First-principles data

Crystal	System	Functional	Remark	Shortest O-Hf bond distance [angstrom]	Longest O–Hf bond length [angstrom]
clean monoclinic HfO2(001) slab	surface O atom (bonded to 4 Hf; 2.8 Å below the adsorbate-free surface's top heavy atom) beside reacted H2O (split into OH (on Hf) and H (on O)), coverage 0.95 per nm²	r²SCAN+rVV10	the surface is metastable, as it has a lower form; other products may be lower	2.07	2.44